DFT results

Q: What does r2SCAN with HSE06 band edges give for a chlorine-on-oxygen substitution in CaFe2O4-type strontium indate (Wyckoff position 4c at (0.48, 0.25, 0.28), growth conditions giving the defect its lowest formation energy) (remark: further charges may be stable)?
A: The ΔH_f (E_F = E_VBM + E_g/2) is 0.99 eV.

Q: What does r2SCAN+rVV10 with HSE06 band edges give for the oxygen vacancy in chromium trioxide (CrO₃) (Ama2) (Wyckoff site 4b, x = 0.25, y = 0.28, z = 0.13, at equilibrium with the host's decomposition phases) (remark: further charges may be stable)?
A: The ΔH_f (E_F = E_VBM + E_g/2) is 0.67 eV.

Q: What does r2SCAN with HSE06 band edges give for a tungsten-on-antimony substitution in double perovskite ScSr₂SbO₆ (P2₁/c) (at the defect's most favorable μ limit) (remark: further charges may be stable)?
A: The ΔH_f (E_F = E_VBM + E_g/2) is -0.82 eV.

Task: estimate the r2SCAN with HSE06 band edges result for an antimony-on-germanium substitution in ZrK₂Ge₂O₇ (C2/c) (at the defect's most favorable μ limit) (remark: further charges may be stable).
Answer: ΔH_f (E_F = E_VBM + E_g/2) 0.92 eV

Q: What does r2SCAN with HSE06 band edges give for a nitrogen-on-oxygen substitution in Y₄Si₂O₇S₃ (I4₁/amd) (8e position (0, 0.25, 0.15), grown under conditions most conducive to this defect)?
A: The ΔH_f (E_F = E_VBM + E_g/2) is 0.55 eV.

Task: estimate the r2SCAN with HSE06 band edges result for a potassium-on-barium substitution in TiBa₄N₄ (P1̄) (chemical potentials from equilibrium with the compound's decomposition products, position 2i, (x, y, z) = (0.25, 0.73, 0.46)).
Answer: ΔH_f (E_F = E_VBM + E_g/2) 0.89 eV

Task: estimate the r2SCAN with HSE06 band edges result for a copper interstitial defect in alpha-lithium oxide (at the defect's most favorable μ limit) (remark: further charges may be stable).
Answer: ΔH_f (E_F = E_VBM + E_g/2) 4.24 eV

Q: What does r2SCAN with HSE06 band edges give for a chlorine-on-oxygen substitution in WSc₆O₁₂ (R3̄) (18f (0.02, 0.18, 0.88), growth conditions giving the lowest defect formation energy) (remark: further charges may be stable)?
A: The ΔH_f (E_F = E_VBM + E_g/2) is 0.96 eV.

Q: What does r2SCAN with HSE06 band edges give for a carbon-on-oxygen substitution in body-centered tetragonal niobium dioxide (I4₁/a) (16f (0.01, 0.37, 0.99), growth conditions giving the lowest defect formation energy) (remark: further charges may be stable; The perfect crystal gains by a distortion that a defect or a carrier set off in another calculation, so it is probably unstable at 0 K, and these numbers are for the undistorted form)?
A: The ΔH_f (E_F = E_VBM + E_g/2) is 2.13 eV.

Q: What does r2SCAN with HSE06 band edges give for a magnesium-on-scandium substitution in Sc₂Sr₃O₆ (I4/mmm) (at the defect's most favorable μ limit)?
A: The ΔH_f (E_F = E_VBM + E_g/2) is -0.23 eV.

Task: estimate the r2SCAN with HSE06 band edges result for a molybdenum-on-vanadium substitution in beta-magnesium pyrovanadate (Wyckoff 2i, x = 0.46, y = 0.15, z = 0.36, growth conditions giving the defect its lowest formation energy) (remark: further charges may be stable).
Answer: ΔH_f (E_F = E_VBM + E_g/2) -0.55 eV

Q: What does r2SCAN with HSE06 band edges give for a lanthanum-on-barium substitution in orthorhombic barium fluoride (Pnma) (at the defect's most favorable μ limit) (remark: further charges may be stable)?
A: The ΔH_f (E_F = E_VBM + E_g/2) is -2.34 eV.

Task: estimate the r2SCAN with HSE06 band edges result for a fluorine self-interstitial in rhombohedral lanthanum oxyfluoride (at the defect's most favorable μ limit).
Answer: ΔH_f (E_F = E_VBM + E_g/2) -0.24 eV

Q: What does r2SCAN with HSE06 band edges give for Nb vacancy in R-Nb2O5 (C2/m) (in the growth that favours it most)?
A: The ΔH_f (E_F = E_VBM + E_g/2) is 5.60 eV.

Task: estimate the r2SCAN with HSE06 band edges result for an yttrium antisite on the vanadium site in scheelite-type yttrium orthovanadate (I4₁/a) (at the defect's most favorable μ limit).
Answer: ΔH_f (E_F = E_VBM + E_g/2) 2.98 eV

Task: estimate the r2SCAN with HSE06 band edges result for a barium antisite on the hafnium site in HfBaN₂ (P4/nmm) (at the defect's most favorable μ limit).
Answer: ΔH_f (E_F = E_VBM + E_g/2) 2.23 eV